Computed values

HSEsol run on Ag16PbMg7Ge8Se32 in No. 81, anion: Se finished: energy of hydrolysis to H2Se = -0.19 eV per H₂O
hybrid DFT (HSE06) run on SrMg23O24 in No. 69 finished: calculated band gap = 6.2 eV